Task: estimate the PW91 result for Co substituting for Fe in Fe (space group Cmcm) (under +1.5% of biaxial strain in the (10-10) plane, 12.5% Co) (remark: doubtful).
Answer: electronic density of states near the Fermi level (within about 0.4 eV) 1.520 states/eV per atom